DFT results

CuLa₃Se₇Si (space group P6₃), at T = 300 K
functional: r2SCAN+rVV10
cubic anharmonic force as a percentage of the harmonic force at classical thermal displacements: 17
percentage contribution of four-phonon processes to the scattering of heat-carrying phonons: 5
percent of lattice heat conduction due to interband phonon tunneling: 8

AuBa₂Se (space group Pmmn), at T = 300 K
functional: r2SCAN+rVV10
cubic anharmonic force as a percentage of the harmonic force at classical thermal displacements: 23
percentage contribution of four-phonon processes to the scattering of heat-carrying phonons: 10
percent of lattice heat conduction due to interband phonon tunneling: 4

NbO₆TaZn (space group P2₁2₁2), at T = 600 K
functional: r²SCAN
cubic anharmonic force as a percentage of the harmonic force at classical thermal displacements: 20
percentage contribution of four-phonon processes to the scattering of heat-carrying phonons: 9
percent of lattice heat conduction due to interband phonon tunneling: 38

AlSe₃Y (space group Pm), at T = 300 K
functional: r2SCAN+rVV10
cubic anharmonic force as a percentage of the harmonic force at classical thermal displacements: 18
percentage contribution of four-phonon processes to the scattering of heat-carrying phonons: 21
percent of lattice heat conduction due to interband phonon tunneling: 7

Sn5O6 (space group P21/c), at 300 K
functional: r2SCAN+rVV10
cubic anharmonic force as a percentage of the harmonic force at classical thermal displacements: 16
percentage contribution of four-phonon processes to the scattering of heat-carrying phonons: 9
percent of lattice heat conduction due to interband phonon tunneling: 5

F₅Fe₄O₃ (space group Cmcm), at T = 300 K
functional: r2SCAN+U
cubic anharmonic force as a percentage of the harmonic force at classical thermal displacements: 18
percentage contribution of four-phonon processes to the scattering of heat-carrying phonons: 9
percent of lattice heat conduction due to interband phonon tunneling: 13

Ru₃Ta (space group P6̄m2), at T = 300 K
functional: r²SCAN
cubic anharmonic force as a percentage of the harmonic force at classical thermal displacements: 15
percentage contribution of four-phonon processes to the scattering of heat-carrying phonons: 6
percent of lattice heat conduction due to interband phonon tunneling: 1

Ag₂Cr₂MnS₆ (space group C2/m), at T = 600 K
functional: r²SCAN
cubic anharmonic force as a percentage of the harmonic force at classical thermal displacements: 24
percentage contribution of four-phonon processes to the scattering of heat-carrying phonons: 23
percent of lattice heat conduction due to interband phonon tunneling: 10